| formula | space group | method | result |
|---|---|---|---|
| orthorhombic Rb$_{2}$PO$_{3}$F | Pnma | r²SCAN shifted to the HSE06 gap | refractive index at 589 nm (along a) 1.51; refractive index at 589 nm (along b) 1.53; refractive index at 589 nm (along c) 1.53 |
| orthorhombic BaSr$_{2}$RhO$_{5}$ | Immm | r²SCAN shifted to the HSE06 gap | refractive index at 589 nm (along a) 1.04; refractive index at 589 nm (along b) 2.19; refractive index at 589 nm (along c) 2.23 |
| trigonal C$_{6}$H$_{18}$Cl$_{2}$MnN$_{18}$O$_{4}$ | P3 | r²SCAN+rVV10 shifted to the HSE06 gap | refractive index at 589 nm (across c) 1.67; refractive index at 589 nm (along c) 1.73 |
| trigonal AmSn$_{3}$I$_{8}$ | P3m1 | r²SCAN+rVV10 shifted to the HSE06 gap | refractive index at 589 nm (across c) 2.59; refractive index at 589 nm (along c) 2.53 |
| AgTaMoO6 | P-31c | r²SCAN shifted to the HSE06 gap | refractive index at 589 nm (across c) 2.87; refractive index at 589 nm (along c) 2.90 |
| monoclinic CdH$_{2}$P$_{2}$O$_{7}$ | C2/c | r²SCAN shifted to the HSE06 gap | refractive index at 589 nm (at 42° from c) 1.58; refractive index at 589 nm (at 31° from a) 1.59; refractive index at 589 nm (along b) 1.65 |
| LiAgPu2S4 | P2/m | r²SCAN shifted to the HSE06 gap | refractive index at 589 nm (perpendicular to the bc plane) 2.51; refractive index at 589 nm (along b) 3.06; refractive index at 589 nm (along c) 3.08 |
| monoclinic K$_{2}$Hg$_{2}$Te$_{2}$S | C2/m | r²SCAN+rVV10 shifted to the HSE06 gap | refractive index at 589 nm (along b) 2.84; refractive index at 589 nm (at 21° from a) 2.97; refractive index at 589 nm (at 56° from c) 3.44 |